DFT results

[WC] Ag2KCsF6 [No. 97] (remark: doubtful: it includes the strain energy of another functional's geometry): mixing energy relative to CsAgF3 and KAgF3 in the I4/mcm structure = 2.861 meV per atom